{"formula": "Au2MnGeS4", "sg": "I-4, No. 82", "case": "lattice parameters set to Ag2MnGeS4 values", "xc": "r2SCAN", "net magnetic moment μ [Bohr magnetons per atom]": 0.00}
{"formula": "V2SSe2Te", "sg": "P3m1, No. 156", "xc": "r2SCAN", "net magnetic moment μ [Bohr magnetons per atom]": 0.40}
{"formula": "Fe2PtPd", "sg": "P4/mmm, No. 123", "case": "+2.4% (001) biaxial strain", "xc": "HLE17", "net magnetic moment μ [Bohr magnetons per atom]": 1.73}
{"formula": "Fe2Mn3Ni", "sg": "C2/m", "case": "on the lattice of Fe2Pd3Ni", "xc": "PBEsol", "net magnetic moment μ [Bohr magnetons per atom]": 2.30}
{"formula": "MoRuIrO6", "sg": "P3m1", "xc": "PBEsol", "net magnetic moment μ [Bohr magnetons per atom]": 0.21}
{"formula": "PrRuSi", "sg": "P4/nmm, No. 129", "case": "lattice parameters set to PrCoSi values", "xc": "PBEsol", "net magnetic moment μ [Bohr magnetons per atom]": 0.71}
{"formula": "Sc3Ti3In2", "sg": "Amm2, No. 38", "xc": "PBEsol", "net magnetic moment μ [Bohr magnetons per atom]": 0.24}
{"formula": "Pr2Co3CuB4", "sg": "C222", "xc": "r²SCAN+SOC", "net magnetic moment μ [Bohr magnetons per atom]": 0.45}
{"formula": "Fe2CrCSn", "sg": "P4/mmm", "case": "+3% uniaxial strain along [001], other dimensions held", "xc": "r²SCAN+rVV10", "net magnetic moment μ [Bohr magnetons per atom]": 1.40}
{"formula": "CaIr2O6", "sg": "P-31m, No. 162", "xc": "PBEsol", "net magnetic moment μ [Bohr magnetons per atom]": 0.22}
{"formula": "D03 triiron aluminide", "case": "(111) biaxial strain, ε∥ = +3.6%, ε⊥ = 0", "xc": "r²SCAN+SOC", "net magnetic moment μ [Bohr magnetons per atom]": 1.94, "measured": "unstrained Fe3Al (Fm-3m): saturation moment per atom = 1.3 μB"}
{"formula": "MnFe2Pt", "sg": "R-3m", "case": "on the lattice of MnFe2Ni", "xc": "r2SCAN", "net magnetic moment μ [Bohr magnetons per atom]": 2.31}